First-principles data

RhSb3 in Im-3 was studied in r2SCAN+rVV10, where its magnetization M equals 0.00 μB per atom. Within DFT-PBEsol, AcNpO4 in P21/c (remark: the magnetic order is undecided) is found to have a magnetization M of 0.33 μB per atom.